formula & symmetry & case & functional & remark & result & lab value \\
\hline
monoclinic NaLiZnSe2 & C2/m & (010) face, 8.1-Å-thick slab & HSE12+SOC & - & theoretical lowest direct bandgap 3.058 eV & - \\
orthorhombic Cu2O & Cmcm & (110) face, 13.1-Å-thick slab & LDA & - & CBM depth below vacuum 5.3 eV & Cu2O (cuprite, Pn-3m): electron affinity 3.1 eV (300 K, approximate value) \\
BSiPN4 & R3 & neutral B vacancy, 56-atom cell & HSE06 & - & average outward relaxation of the first-neighbor shell around the defect 0.116 Å; maximum host-atom displacement 0.235 Å & - \\
TiPt6Ga & P4/mmm & neutral He interstitial, 32-atom cell & r2SCAN+SOC & - & mean density of states in a window of roughly ±0.4 eV centred on E_F 0.445 states/eV per atom & - \\
rhombohedral Ti4CrCN4 & R-3m & neutral titanium-on-chromium antisite defect, 40-atom supercell, elemental reference states & PBEsol & - & ΔE_f -2.6 eV & - \\
NbW3SSe7 & Pm & - & optB88-vdW & - & mean density of states in a window of roughly ±0.4 eV centred on E_F 0.350 states/eV per atom & - \\
rhombohedral Na3InCl6 & R3 & mercury atom occupying a sodium lattice site (site 3 of 3), substituted fraction x = 1/9 & SCAN & doubtful: it includes the strain energy of another functional's geometry & substitution energy E_sub 4.0 eV & - \\
L21 TiCu2Al & - & - & HSEsol & - & mean density of states in a window of roughly ±0.4 eV centred on E_F 0.313 states/eV per atom & - \\
triclinic SnSi5 & P1 & gallium atom occupying a silicon lattice site (site 8 of 10), substituted fraction x = 1/30 & PBEsol & - & theoretical gap between the highest occupied and lowest unoccupied levels 0.000 eV & - \\
Li2H6PtO6 & P-3 & sheet, 1 layer & rev-vdW-DF2 & - & cleavage energy 0.7 J/m^2 & - \\
Cu3AgAu4O8 & Pm & - & rev-vdW-DF2 & - & mean density of states in a window of roughly ±0.4 eV centred on E_F 0.405 states/eV per atom; enthalpy of mixing ΔH_mix from the P21/m end members AgAuO2 and CuAuO2 18.56 meV/atom & - \\
orthorhombic Ca2ScO3 & Immm & (001) face, 4.9-Å-thick slab & PBEsol & - & work function Φ 2.9 eV & - \\
rhombohedral SnGe3Se3Te & R3m & (11-20) face, 8.1-Å-thick slab & r2SCAN & - & γ_surf 0.2 J/m^2 & - \\
monoclinic Pd7In3 & C2/m & (010) face, 8.2-Å-thick slab & r2SCAN & - & mean nearest-neighbour (NN) spacing 2.727 Å; slab thickness between the outermost nuclei 6.395 Å; shortest nearest-neighbor distance 2.671 Å & - \\
tetragonal Li4Tl2ICl5 & I-42m & - & LDA & - & orientationally averaged effective hole mass (harmonic average) 1.472 m0; enthalpy of mixing ΔH_mix from the P-4m2 end members Li2TlI3 and Li2TlCl3 28.13 meV/atom & - \\
rhombohedral KBiSeTe & R3m & (11-20) face, 8.7-Å-thick slab & PBEsol & - & ionization energy 4.6 eV & - \\
tetragonal V4Mo5 & I4/mmm & (110) face, 12.9-Å-thick slab & HSE06 & doubtful: it includes the strain energy of another functional's geometry & γ_surf 3.0 J/m^2 & - \\
cubic TiTaMoRu & F-43m & scandium atom occupying a tantalum lattice site, substituted fraction x = 1/8 & HSE12s & - & mean density of states in a window of roughly ±0.4 eV centred on E_F 0.682 states/eV per atom & - \\
tetragonal LiAgBi2ZrO4Se2 & I-4m2 & - & HSE06 & doubtful: it includes the strain energy of another functional's geometry & enthalpy of mixing ΔH_mix from the I4/mmm end members Li2Bi2ZrO4Se2 and Ag2Bi2ZrO4Se2 -0.476 meV/atom & - \\
tetragonal LiAgAl2Se4 & I-4 & neutral selenium vacancy, 32-atom supercell, elemental reference states & r2SCAN & - & ΔE_f 3.5 eV & - \\
tetragonal Ca5Ga & P4/mmm & - & PBEsol & - & atomic volume 35 Å³/atom & - \\
IrNiSe4 & C2/m & neutral Se vacancy (next to 2 Ir and 1 Ni), 36-atom cell, from the pure elements & rVV10 & - & ΔE_f 1.7 eV & - \\
trigonal MgCd3Se3Te & P3m1 & chlorine atom occupying a selenium lattice site (site 3 of 3), substituted fraction x = 1/12 & r2SCAN & - & substitution energy E_sub 0.7 eV & - \\
Pb6SnSe4Te3 & Cm & - & HSE06 & - & theoretical widest DOS gap near the Fermi level E_F 0.621 eV; theoretical gap between the highest occupied and lowest unoccupied levels 0.621 eV & - \\
tetragonal Sc4ZrCu5 & P4/mmm & - & PBEsol & - & mean density of states in a window of roughly ±0.4 eV centred on E_F 0.911 states/eV per atom & - \\
orthorhombic Li3NbO4 & Pmn21 & (010) face, 11.2-Å-thick slab & r2SCAN & - & CBM depth below vacuum 0.9 eV & - \\
tetragonal Cr3Si4 & I4/mmm & (110) face, 10.7-Å-thick slab & PBEsol & - & γ_surf 2.1 J/m^2 & - \\
Ag5Al2 & I4/mmm & (110) surface, 4.3 Å film & HSE06 & - & theoretical band gap E_g 0.0 eV & - \\
monoclinic In2AlGa5B2P10 & Cm & - & PBEsol & - & enthalpy of mixing ΔH_mix from the R3m end members InGa3BP5 and InAl3BP5 1.031 meV/atom & - \\
Sc6GeS5 & C2/m & (010) surface, 16.5 Å film & r2SCAN+SOC & - & γ_surf 1.1 J/m^2 & - \\
monoclinic In8P3As2Sb3 & Cm & silicon atom occupying a phosphorus lattice site (site 1 of 3), substituted fraction x = 1/9 & PET-OMat-S (machine-learned potential) & - & substitution energy E_sub 1.1 eV & - \\
alpha-MoB2 & P6/mmm & Lu substituting for Mo, 12.5% Lu & r2SCAN & - & a 3.039 Å; c-axis length 3.350 Å; avg. dopant–NN distance (12 neighbors) 2.455 Å; relative variation of the volume per atom 2.332 % & - \\